Simulation summary

fluorinated monoclinic HfO2(-111), with 18.3 F per nm², surface F atom (bonded to 2 Hf; 3.1 Å below the adsorbate-free surface's top heavy atom) beside intact adsorbed SiMe3(OMe), coverage 0.76 per nm² / PBEsol ΔSCF on r2SCAN+rVV10 geometries (remark: its lab check passed, but had no case like this; the surface is metastable, as it has a lower form; a bond of the surface opens) / binding energy Eb of the fluorine 1s level with respect to the vacuum level of the surface without adsorbates (calibrated to one measured line): 693.14 eV
(111)-oriented bixbyite In2O3 with a bare surface, F atom (bonded to 3 In of the surface) of reacted WF6 (split into F5W (on In and O) and F (on In)), surface concentration Γ = 0.56 nm⁻² / r2SCAN ΔSCF on r2SCAN+rVV10 geometries (remark: its lab check passed, but had no case like this; other products may be lower) / binding energy Eb of the fluorine 1s level with respect to the vacuum level of the surface without adsorbates (calibrated to one measured line): 689.64 eV
bare wurtzite ZnO(10-10), F atom (bonded to Zn of the surface) of reacted NF3 (split into FN (on O) and 2 × F (on Zn)), coverage 0.75 per nm² / HSE06 ΔSCF on r2SCAN+rVV10 geometries (remark: its lab check passed, but had no case like this; other products may be lower; less sure, as electrons probably drifted into a level that the hole pulls down) / binding energy Eb of the fluorine 1s level with respect to the vacuum level of the surface without adsorbates (calibrated to one measured line): 687.99 eV
clean α-Al2O3(0001) surface, F atom (bonded to S; F-S 1.54 Å) of intact adsorbed SF4, surface concentration Γ = 0.73 nm⁻² / PBEsol ΔSCF on r2SCAN+rVV10 geometries (remark: its lab check passed, but had no case like this; partly dissociated, with a bond stretched by over 18%; at best metastable, as a reacted form is lower; less sure, as electrons probably drifted into a level that the hole pulls down) / binding energy Eb of the fluorine 1s level with respect to the vacuum level of the surface without adsorbates (calibrated to one measured line): 693.62 eV